Simulation summary

MoNb8, film with its surfaces parallel to the (110) planes, about 14 Å thick, with Ta for the outermost Nb
functional: hybrid DFT (HSE06)
WF: 4.95 eV

CoRuSi2Ti2 [Pmn21, orthorhombic], (100) surface plane, 5.7 Å film
functional: HSEsol
WF: 4.65 eV

Al2Co3Mo3 [R32, rhombohedral], (10-10) surface plane, 6.0 Å film
functional: DFT-PBEsol
WF: 4.63 eV

HfSbY [P4/nmm, tetragonal], (001) surface plane, 8.1 Å film
functional: hybrid DFT (HSE06)
WF: 2.13 eV

Y3ScIn4 [P4/mmm], (110) surface, 7.7 Å film
functional: DFT-PBEsol
WF: 3.80 eV

Pd2ScSn, film with its surfaces parallel to the (10-10) planes, about 12 Å thick (on the ordered crystal's own axes)
functional: hybrid DFT (HSE06)
WF: 3.77 eV

Mg3Sc3Y [P63/m, hexagonal], (0001) surface plane, 5.2 Å film
functional: r2SCAN+D3(BJ)-ATM
WF: 3.61 eV

As3In6P2Sb [P2/m, monoclinic], (110) surface plane, 10.3 Å film
functional: DFT-PBEsol
WF: 4.37 eV

MgYAl4 [P-3m1], (10-10) surface, 14.3 Å film
functional: DFT (LDA)
WF: 3.26 eV

CrB-type strontium monogermanide, (001) surface plane, 14.5 Å film
functional: DFT (r2SCAN)
remark: doubtful
WF: 2.86 eV

PdPb2, (100) film, about 14 Å thick
functional: r2SCAN+SOC
WF: 3.89 eV

AgAl6Cu2Ni [P3m1, trigonal], (11-20) surface plane, 6.2 Å film
functional: r2SCAN+rVV10
WF: 4.68 eV